Simulation summary

* HfIn2 in I4_1/amd: DFT-PBEsol lowest zone-centre optic mode frequency (negative when imaginary) 50.81 cm-1
* RuAl8 in I4/mmm: PET-OMat-S (machine-learned potential) lowest zone-centre optic mode frequency (negative when imaginary) 106.9 cm-1
* Y2RhAl4Ge2 in I4/mmm: SevenNet-0 (machine-learned potential) lowest zone-centre optic mode frequency (negative when imaginary) 60.88 cm-1
* SrInAlGe2 in P3m1: DFT-PBEsol lowest zone-centre optic mode frequency (negative when imaginary) 61.21 cm-1
* MgAu2Bi in P4/mmm: PET-OMat-S (machine-learned potential) lowest zone-centre optic mode frequency (negative when imaginary) 21.80 cm-1
* ordered Mg0.4Cd0.2Zn0.4Se in I-4m2: PET-OMat-S (machine-learned potential) lowest zone-centre optic mode frequency (negative when imaginary) 41.49 cm-1
* Ru3Rh2CoAl6 in Immm: MACE-MPA-0 (machine-learned potential) lowest zone-centre optic mode frequency (negative when imaginary) 139.5 cm-1
* Au5Zn2 in C2/c: SevenNet-0 (machine-learned potential) lowest zone-centre optic mode frequency (negative when imaginary) 21.97 cm-1
* Hf3FeRh2 in P4/mmm: DFT-PBEsol lowest zone-centre optic mode frequency (negative when imaginary) 60.80 cm-1
* RuPdO4 in Cmmm: SevenNet-0 (machine-learned potential) lowest zone-centre optic mode frequency (negative when imaginary) 87.39 cm-1
* TiPd4Ni3Ge4 in P-42m: DFT-r2SCAN lowest zone-centre optic mode frequency (negative when imaginary) 54.17 cm-1
* ordered Rb0.5K0.5C in Pnma: PET-MAD-S 1.6 (machine-learned potential) lowest zone-centre optic mode frequency (negative when imaginary) 52.55 cm-1
* In4PSb3 in R3m: PET-OMAD-S (machine-learned potential) lowest zone-centre optic mode frequency (negative when imaginary) 29.85 cm-1
* Sr5O4 in I4/m: SevenNet-0 (machine-learned potential) lowest zone-centre optic mode frequency (negative when imaginary) 94.27 cm-1
* Zr3Rh2AuAl3 in P-62m: PET-MAD-S 1.6 (machine-learned potential) lowest zone-centre optic mode frequency (negative when imaginary) 96.03 cm-1
* Hf2ZrTaSi2 in Fmm2: MACE-MPA-0 (machine-learned potential) lowest zone-centre optic mode frequency (negative when imaginary) 70.89 cm-1